{"formula": "BaSrBiInO6", "sg": "P21", "case": "start: HSE06, carriers: electrons", "xc": "G0W0 from HSE06, with spin-orbit coupling where it matters, at 300 K", "density-of-states mass of the electrons by G0W0 [mₑ]": 0.36}
{"formula": "BaTi2O3F4", "sg": "Fmm2", "xc": "r²SCANh", "static dielectric constant": 36.4}
{"formula": "CsTaO3", "sg": "R-3", "xc": "HSE06", "magnetic moment [μB per atom]": 0.00}
{"formula": "Y2Zn15Ga2", "sg": "R-3m", "xc": "r2SCAN", "magnetic moment [μB per atom]": 0.00}
{"formula": "Na2InGaGe4", "sg": "Cc", "case": "temperature: 600, bands: hse06, doping: 19", "xc": "Boltzmann transport at a constant relaxation time (r²SCAN's bands fitted to HSE06's, with spin-orbit coupling)", "Seebeck coefficient with 10¹⁹ electrons per cm³ at 600 K from the bands alone [μV/K]": -424, "conductivity mass with 10¹⁹ electrons per cm³ at 600 K [mₑ]": 0.40, "complexity factor with 10¹⁹ electrons per cm³ at 600 K": 6.2, "peak power factor with electrons at 600 K for 10 fs [μW/(cm K²)]": 47.2, "peak power factor with electrons at 600 K for 10 fs along the best axis [μW/(cm K²)]": 54.8, "ratio of the best axis's peak power factor with electrons at 600 K to the worst axis's at that doping": 1.6}
{"formula": "Pt7I8Br6", "sg": "Cmce", "xc": "HSE06", "theoretical band gap [eV]": 0.56}
{"formula": "(011) brownmillerite-type Sr2Fe2O5 surface", "sg": "Ima2", "xc": "r2SCAN", "remark": "may be polar", "surface energy [J/m²]": 1.26}
{"formula": "KGaV2O7", "sg": "P21/c", "xc": "r²SCAN+U", "bulk modulus [GPa]": 71}
{"formula": "Zn7NiO8", "sg": "R3m", "xc": "r²SCAN+U", "volume [Å³ per atom]": 11.8}
{"formula": "Cd5Zn22O27", "sg": "Imm2", "xc": "PBE0", "magnetic moment [μB per atom]": 0.00}
{"formula": "Cs3PO4", "sg": "Pnma", "xc": "HSE06", "theoretical least direct gap [eV]": 5.19}
{"formula": "MgAl38SiSb40", "sg": "P-42m", "xc": "r²SCAN+rVV10", "bulk modulus [GPa]": 56}